First-principles data

Calculations on an isolated Al adatom at an Cu-alloyed B-type step edge on Al(111) (Cu in alternate edge sites) with transition-state theory on RPBE with r²SCAN+rVV10's prefactor (remark: the same calculation in r2SCAN+rVV10 missed its lab check on barriers; the added element's arrangement is assumed) yield a rate per path of hopping on the terrace (25 °C) of 1.4e+10 s⁻¹, a rate per path of hopping on the terrace (100 °C) of 4.2e+10 s⁻¹ and a rate per path of hopping on the terrace (250 °C) of 1.4e+11 s⁻¹. With transition-state theory on PBEsol, we obtain for a lone Co adatom on stepped Ru(0001) at the B step (triangular microfacet) (remark: the same calculation in r2SCAN+rVV10 missed its lab check on barriers) a rate per path of hopping on the terrace (25 °C) of 7.1e+06 s⁻¹, a rate per path of hopping on the terrace (100 °C) of 9.9e+07 s⁻¹, a rate per path of hopping on the terrace (250 °C) of 2e+09 s⁻¹ and a rate per path of hopping on the terrace (400 °C) of 1e+10 s⁻¹. With transition-state theory on RPBE with r²SCAN+rVV10's prefactor, we obtain for a lone Ta adatom on stepped Mg(0001) at the B step (triangular microfacet) (remark: the same calculation in r2SCAN+rVV10 missed its lab check on barriers; only a scale, as the barrier is under 3 kT) a rate per path of hopping on the terrace (25 °C) of 8e+10 s⁻¹, a rate per path of hopping on the terrace (100 °C) of 1.4e+11 s⁻¹, a rate per path of hopping on the terrace (250 °C) of 2.7e+11 s⁻¹ and a rate per path of hopping on the terrace (400 °C) of 3.8e+11 s⁻¹. With transition-state theory on RPBE with PBEsol's prefactor, we obtain for a single Bi adatom at an A step (with a square microfacet) of Pt(111) (remark: the same calculation in r2SCAN+rVV10 missed its lab check on barriers) a rate per path of hopping on the terrace (25 °C) of 4.2e+08 s⁻¹, a rate per path of hopping on the terrace (100 °C) of 2.2e+09 s⁻¹, a rate per path of hopping on the terrace (250 °C) of 1.5e+10 s⁻¹ and a rate per path of hopping on the terrace (400 °C) of 4.2e+10 s⁻¹. With transition-state theory on PBEsol with r²SCAN+rVV10's prefactor, we obtain for a Sn monomer at a close-packed step on Cu(100) (remark: the same calculation in r2SCAN+rVV10 missed its lab check on barriers) a rate per path of hopping on the terrace (25 °C) of 16000 s⁻¹, a rate per path of hopping on the terrace (100 °C) of 720000 s⁻¹, a rate per path of hopping on the terrace (250 °C) of 5.3e+07 s⁻¹ and a rate per path of hopping on the terrace (400 °C) of 5.7e+08 s⁻¹. With transition-state theory on RPBE with r²SCAN+rVV10's prefactor, we obtain for a single Bi adatom at an A step (with a square microfacet) of Os(0001) (remark: the same calculation in r2SCAN+rVV10 missed its lab check on barriers; only a scale, as the barrier is under 3 kT) a rate per path of hopping on the terrace (400 °C) of 9.5e+10 s⁻¹. With transition-state theory on PBEsol with r²SCAN+rVV10's prefactor, we obtain for a lone Sn adatom on stepped Au(111) at the B step (triangular microfacet) (remark: the same calculation in r2SCAN+rVV10 missed its lab check on barriers) a rate per path of hopping on the terrace (25 °C) of 2.8e+10 s⁻¹ and a rate per path of hopping on the terrace (100 °C) of 6.5e+10 s⁻¹. With transition-state theory on PBEsol with r²SCAN+rVV10's prefactor, we obtain for a single In adatom at an A step (with a square microfacet) of Ir(111) (remark: the same calculation in r2SCAN+rVV10 missed its lab check on barriers; only a scale, as the barrier is under 3 kT) a rate per path of hopping on the terrace (25 °C) of 8.4e+10 s⁻¹, a rate per path of hopping on the terrace (100 °C) of 1.4e+11 s⁻¹, a rate per path of hopping on the terrace (250 °C) of 2.5e+11 s⁻¹ and a rate per path of hopping on the terrace (400 °C) of 3.4e+11 s⁻¹.